With r²SCAN+D3(BJ), we obtain for F substituting for O (site 4 of 4) in CaCuW2O8 (P-1) (1 in 32) a total magnetization of the cell of 3 μ_B and a maximum atom-resolved spin moment of 0.558 μ_B. With r²SCAN+SOC, we obtain for AuCu7Sn8 (No. 10) an electronic density of states near the Fermi level (within about 0.4 eV) of 0.316 states/eV per atom. With hybrid DFT (HSE06), we obtain for a neutral La vacancy in BaLaNO (No. 26) (32-atom supercell) a total magnetization of the cell of 3 μ_B and a maximum atom-resolved spin moment of 0.679 μ_B. Calculations on a W dopant on a Cu site in Heusler TiCu2Al (substitution level 1/16) with hybrid DFT (HSE06) yield an energy of substitution of 0.92 eV.